r²SCAN+rVV10 on rescaled r²SCAN geometries gives Ar trapped at a vacancy in Ru (space group P63/mmc) (Ar next to 12 Ru, including the vacancy's formation, Ar taken from Ar gas) (remark: not checked against measurements) a heat of solution without zero-point correction of 8.80 eV and a ZPE-corrected solution energy (ZPE from r2SCAN) of 8.83 eV.

r2SCAN predicts that an O atom (bonded to 1 In, 1 Ga and 2 Zn; 2.70 Å from the defect) at an O vacancy (charge +2; the missing O was bonded to 2 In, 1 Ga and 1 Zn; nearest metals In at 2.0 Å, Zn at 2.0 Å, In at 2.4 Å, Ga at 2.6 Å and Ga at 3.6 Å) in In-Ga-Zn oxide (amorphous, 2:3:1 metal atomic ratio) (remark: such values missed their lab check; a learned potential made the glass) has a ¹⁷O quadrupolar coupling constant C_Q of 4.19 MHz and an EFG asymmetry parameter η of 0.88.

rev-vdW-DF2 predicts that Cu(CF3C(O)CC(CF3)O) adsorbed on Al/Cu-terminated η2-CuAl(001) (axes b < c < a) (remark: this method missed its lab check) has a ΔE_form, energy zero set by solid Cu and H2O, CH4, HF and H2 gases of 8.35 eV.

HSE06 on r²SCAN geometries gives an O atom (bonded to 2 In and 1 Zn; 2.86 Å from the defect) at an O vacancy (charge 0; the missing O was bonded to 3 In and 1 Zn; nearest metals In at 1.6 Å, Zn at 1.8 Å, In at 2.0 Å, In at 2.9 Å and In at 3.7 Å) in amorphous In-Zn oxide (In:Zn = 2:1) (remark: such values missed their lab check; a learned potential made the glass; includes a lasting rearrangement of the glass) a ¹⁷O quadrupolar coupling constant C_Q of 4.04 MHz.